DFT results

| compound | symmetry | method | density of states within about 0.4 eV of the Fermi level [states/eV per atom] |
|---|---|---|---|
| Sc3Ru2Au | P4/mmm | DFT (PBEsol) | 0.430 |